First-principles data

[HSE06] CdZnSi2SbP3 [P1], at 6 GPa: lattice constant a = 5.540 Å, lattice constant b = 5.627 Å, lattice constant c = 6.533 Å, density = 4.514 g/cm³, mean distance to the nearest neighbour = 2.299 Å, shortest distance from Si to its first shell of neighbours = 2.217 Å
[r²SCAN] MnSn₂ [Pnnm] (remark: not the ground state; doubtful: it includes the strain energy of another functional's geometry): energy of formation = 0.15 eV per atom [experiment: MnSn2 (tetragonal, I4/mcm): formation enthalpy = -27.4 kJ/mol (298 K)]
[r2SCAN+D3(BJ)] TiPt₂S₃Se₃ [Cm], biaxially strained by -0.75% in the (001) plane: volume = 20.4 Å³ per atom
[r2SCANh] Ca₂AuBi [Fm3̄m], biaxially strained by -2.25% in the (001) plane: energy relative to the unstrained cell = 10.05 meV/atom, mean in-plane stress, positive in tension = -2.704 GPa
[PET-OMat-S (machine-learned potential)] HgZn₅S₄Se₂ [P3m1] (remark: without LO-TO splitting): top optical phonon = 319 cm⁻¹
[HSE06+BSE] CdZnAl₃InO₈ [Cm]: refractive index at 589 nm with excitons = 1.948
[PBEsol] CoNi₃Pd₂ [P3m1]: transverse speed of sound in a polycrystal = 2.935 km/s, elastic Debye temperature = 427.4 K
[r²SCAN] B₂PSb [R3m], ε_[0001] = +0.5%, uniaxial: lattice constant a = 3.474 Å, lattice constant c = 34.27 Å, density = 4.851 g/cm³, mean distance to the nearest neighbour = 2.055 Å, shortest distance from Sb to its first shell of neighbours = 2.178 Å, longest distance from Sb to its first shell of neighbours = 2.310 Å